r²SCAN run on Hf2ZrC3 (Immm) finished: volume = 12.7 Å³/atom
GGA-PBEsol run on Zr4Ru7Si2Sb2 (Cmm2) finished: volume = 16.2 Å³/atom